DFT results

We ran HSE06 (relaxed in HSE06) on a H2 molecule at an interstitial site in amorphous InGaZnO with an In:Ga:Zn ratio of 1:4:1 (void-adjacent sites (mean), Fermi energy at the CB minimum, w.r.t. H2 gas) (remark: a learned potential made the glass; not checked against measurements) and found that its defect formation energy (DFE) for q = 0, H2 in molecular form is 0.30 eV.
When Mo(N(CH3)2)4(NH2) adsorbed on Mo/N-terminated β-Mo2N(001) is calculated with rev-vdW-DF2 (remark: this method missed its lab check), the reaction energy to form it from solid molybdenum and gaseous CH4, NH3 and H2 is 3.99 eV.
When the Al(N(CH3)2)I surface species on Al3Ta(110) cut so that Al forms the outermost layer is calculated with rev-vdW-DF2 (remark: this method missed its lab check), the formation energy (reference states: Al(s), CH4(g), NH3(g), HI(g), H2(g)) is -1.20 eV.
We ran optB88-vdW//rev-vdW-DF2 on CH3NC adsorbed on Ir(111) (remark: the same calculation in rev-vdW-DF2 missed its lab check) and found that its energy of formation from CH4(g), NH3(g) and H2(g) is 2.00 eV.
When CH3C(C)CH3_ads on molybdenum (110) is calculated with rev-vdW-DF2 (remark: this method missed its lab check), the E_f (vs. CH4(g), H2(g)) is 2.27 eV.
When MoCp adsorbed on Si-terminated hexagonal MoSi2(10-11) is calculated with rev-vdW-DF2 (remark: this method missed its lab check), the formation energy relative to Mo(s), CH4(g) and H2(g) is 4.26 eV.
We ran hybrid DFT (HSE06) on an O vacancy near the interface of SiO2 on the polar faces of 4H-SiC (model 3) (1.7 Å into the amorphous SiO2 from interface 2, the C face, (000-1), of 4H-SiC against SiO2, at a site bonded to 2 Si, Fermi level at the VBM of 4H-SiC, against O2 molecules) (remark: one site in one model; not checked against measurements) and found that its formation energy, charge state 0 is 5.46 eV.
When CH2CCH on Ru/Si-terminated RuSi(110) (CsCl prototype) is calculated with rev-vdW-DF2 (remark: this method missed its lab check), the E_f (vs. CH4(g), H2(g)) is 3.70 eV.
We ran RPBE//rev-vdW-DF2 on CH3N(CH2)NH2_ads on cobalt (0001) (remark: the same calculation in rev-vdW-DF2 missed its lab check) and found that its energy of formation from CH4(g), NH3(g) and H2(g) is 4.35 eV.
We ran DFT (r2SCAN) on an interstitial N2 molecule in amorphous In-Ga-Zn oxide (In:Ga:Zn = 1:3:2) (at a site beside a void where it rests at charge 0 as an N2 molecule, with N bonded to no metal, and N bonded to no metal, Fermi level at the conduction band minimum, against N2 gas) (remark: a learned potential made the glass; not checked against measurements; without dispersion; one site in one model) and found that its formation energy of the defect in the 0 charge state is 1.15 eV.
We ran r2SCAN+rVV10//rev-vdW-DF2 on Rh(cyclo[CCHCHCHCH]) adsorbed on Rh(111) (remark: the same calculation in rev-vdW-DF2 missed its lab check; the slab's lower magnetic state isn't used) and found that its formation energy relative to Rh(s), CH4(g) and H2(g) is 6.02 eV.
When SiCH2CHCH2 adsorbed on Ni-terminated δ-Ni2Si(100) (axes b < a < c) is calculated with r2SCAN+rVV10//rev-vdW-DF2 (remark: the same calculation in rev-vdW-DF2 missed its lab check), the energy of formation from CH4(g), SiH4(g) and H2(g) is 1.30 eV.
When SiCl2N(CH3)2 adsorbed on Si-terminated C49-TiSi2(021) (axes a < c < b) is calculated with r2SCAN+rVV10//rev-vdW-DF2 (remark: the same calculation in rev-vdW-DF2 missed its lab check), the formation energy referenced to gas-phase CH4, NH3, SiH4, HCl and H2 is -1.14 eV.
We ran optB88-vdW//rev-vdW-DF2 on AlH(CH3)2F adsorbate on RuAl(100), Al-terminated (remark: the same calculation in rev-vdW-DF2 missed its lab check) and found that its reaction energy to form it from solid aluminum and gaseous CH4, HF and H2 is -2.78 eV.
We ran DFT (r2SCAN) on the interstitial O2 molecule in InGaZnO4 (amorphous, low density, 5.53 g/cm³) (void-adjacent site where it sits as triplet O2 in charge state 0, neither O bonded to a metal, EF at the CBM, relative to O2 gas) (remark: a learned potential made the glass; not checked against measurements, and a related check on crystals missed; without dispersion; one site in one model) and found that its formation energy of the defect in the 0 charge state is -0.13 eV, its formation energy of the defect in the -1 charge state is 0.05 eV and its formation energy of the defect in the -2 charge state is -0.05 eV.
When H interstitial near the amorphous ZrO2/amorphous SiO2 interface (0.8 Å from interface 1 in a-SiO2, bonded to 1 O for q = +1 and to 1 Zr for q = -1, EF at the VBM of a-ZrO2, relative to H2 molecules) is calculated with DFT (r2SCAN) (remark: one site in one model; the H stays a proton, with its electrons on the stack's own atoms; not converged with the cell's size; not checked against measurements), the formation energy, charge state 0 is 1.36 eV.
We ran optB88-vdW//rev-vdW-DF2 on ring fragment cyclo[CH(SiH)CHCHCHCH] adsorbed on the Si-terminated TaSi2(10-12) facet (remark: the same calculation in rev-vdW-DF2 missed its lab check) and found that its energy of formation from SiH4(g), CH4(g) and H2(g) is 4.56 eV.
When O interstitial in amorphous In-Ga-Zn-O (In:Ga:Zn = 1:3:6) (at a site where it rests at charge 0 as a peroxide ion, with O bonded to Ga at 1.92 Å, Zn at 2.13 Å, Zn at 2.19 Å, and O bonded to Zn at 2.08 Å, Ga at 2.08 Å, Fermi level at the conduction band minimum, against ½O2) is calculated with DD-PBE0 (remark: a learned potential made the glass; not checked against measurements, and a related check on crystals missed; one site in one model; includes a lasting rearrangement of the glass), the formation energy of the defect in the -2 charge state is -2.53 eV.
When SiCl2N(C(CH3)(NCH3))(CH3) adsorbed on Si-terminated CoSi2(111) is calculated with RPBE//rev-vdW-DF2 (remark: the same calculation in rev-vdW-DF2 missed its lab check), the formation energy referenced to gas-phase CH4, NH3, SiH4, HCl and H2 is 3.18 eV.
When NiO(acac) on Ni(111) (acac: acetylacetonate) is calculated with r2SCAN+rVV10//rev-vdW-DF2 (remark: the same calculation in rev-vdW-DF2 missed its lab check), the reaction energy to form it from solid nickel and gaseous CH4, H2O and H2 is 4.96 eV.
We ran hybrid DFT (HSE06) on F interstitial in amorphous In-Ga-Zn-O (In:Ga:Zn = 4:1:1) (fluoride site in the -1 state, F bound to 2 In (2.20, 2.26 Å), EF at the CB edge, ref. ½F2) (remark: a learned potential made the glass; not checked against measurements; one site in one model; includes a lasting rearrangement of the glass) and found that its formation energy of the defect in the -1 charge state is -2.85 eV.
When interstitial O2 in amorphous In-Ga-O (In:Ga = 2:1) (at a site beside a void where it rests at charge 0 as a triplet O2 molecule, with O bonded to In at 2.40 Å, and O bonded to In at 2.63 Å, Fermi level at the conduction band minimum, against O2 gas) is calculated with HSE06 (relaxed in HSE06) (remark: a learned potential made the glass; not checked against measurements, and a related check on crystals missed; without dispersion; one site in one model), the formation energy of the defect in the -1 charge state is 0.17 eV and the formation energy of the defect in the -2 charge state is -0.16 eV.
When Ir(PF3)2 adsorbed on Si-terminated IrSi(011) (axes b < a < c) is calculated with rev-vdW-DF2 (remark: this method missed its lab check), the reaction energy to form it from solid iridium and gaseous HF, PH3 and H2 is -5.64 eV.
When SiH3SiHSiH3 adsorbed on Si-terminated TiSi(210) (axes b < c < a) is calculated with rev-vdW-DF2 (remark: this method missed its lab check), the E_f (vs. SiH4(g), H2(g)) is -2.16 eV.